Calculated properties

crystal; symmetry; method; remark; formation energy [eV/atom]
ordered In0.4Ga0.4Al0.2N; R3m, rhombohedral; RPBE; doubtful: it includes the strain energy of another functional's geometry; -0.31
LuGdNi8B2 (lutetium gadolinium nickel boride); P6/mmm, hexagonal; PBE+U; -; -0.50